Computed values

A 2D slab of tin sesquiselenide (P-3m1) (1-layer-thick film) was studied in r2SCAN+rVV10 (remark: doubtful), where its work function equals 5.1 eV.
Within r2SCAN+SOC, a neutral Al-on-Hf antisite (Al_{Hf}) in Hf2AlN MAX phase (32-atom cell, chemical potentials of the pure elements) (remark: doubtful: it includes the strain energy of another functional's geometry) is found to have an energy of formation of 2.2 eV.
The (001) surface of Zr4CuSe4S4 (F-43m) (5.2 Å film) was studied in DFT (PBEsol), where its work function equals 4.2 eV.
Within r2SCAN meta-GGA, a Ga substitutional on Zn (Ga_{Zn}) in Ba3Au2Zn2P4 (P-3m1) (1-in-8 replacement) is found to have a D(E) averaged from about 0.4 eV below to about 0.4 eV above E_F of 0.206 states/eV per atom.
Bi substituting for Al (site 1 of 7) in MoAl4 (Cm) (8.33% Bi) was studied in r2SCAN+SOC, where its D(E) averaged from about 0.4 eV below to about 0.4 eV above E_F equals 0.294 states/eV per atom.
Within r2SCAN meta-GGA, orthorhombic nickel diselenide(001) surface (d_slab = 5.4 Å) is found to have a surface energy of 0.5 J/m².
Within HSE06+D3, Zr2S3OI4 (P1) is found to have a ⟨d_NN⟩ for O of 1.699 Å.
Within DFT (PBEsol), Y2ZnGa3 (P3m1) is found to have a D(E) averaged from about 0.2 eV below to about 0.2 eV above E_F of 0.479 states/eV per atom, a polycrystalline shear modulus in the Voigt-Reuss-Hill approximation of 56.18 GPa, an E_VRH of 137.0 GPa, a single-crystal elastic constant C11 of 172.9 GPa, a single-crystal elastic constant C12 of 39.52 GPa and a single-crystal elastic constant C13 of 59.18 GPa.